DFT results

compound; space group; case; functional; remark; result
RuI3 (ruthenium triiodide); P-31m; isolated sheet, number of layers: 1; r²SCAN; -; "density of states within about 0.2 eV of the Fermi energy 0.546 states/eV per atom; near-E_F spin polarization -98.56 %; highest spin moment of any atom 0.684 μB"
Ca2Zn7Al; P-4m2; Sc at the Ca position, 1-in-8 replacement; rev-vdW-DF2; -; density of states within about 0.4 eV of the Fermi energy 0.440 states/eV per atom
YbNiAl; P-62m; -; BEEF-vdW; doubtful: it includes the strain energy of another functional's geometry; formation enthalpy -0.4 eV/atom
ordered SnS0.2Se0.8 (100); I4/mmm; 8.4 Å slab; HSE; -; E_vac − E_VBM 4.9 eV